DFT results

r2SCAN+D3(BJ) run on F6NO2V (C2/m) finished: formation enthalpy = -1.98 eV atom⁻¹
PBEsol run on Mn-Ru-Ga compound Mn2RuGa3 (P4/mmm) (remark: doubtful: it relaxed to a cell whose proportions differ from the given one's by over 8%) finished: formation enthalpy = -0.16 eV atom⁻¹
HSE06 run on In4NP2Sb (Pm) (remark: doubtful: it includes the strain energy of another functional's geometry) finished: formation enthalpy = 0.00 eV atom⁻¹
SevenNet-l3i5 (machine-learned potential) run on iron cyanamide (Cmcm) (remark: doubtful) finished: formation enthalpy = 0.14 eV atom⁻¹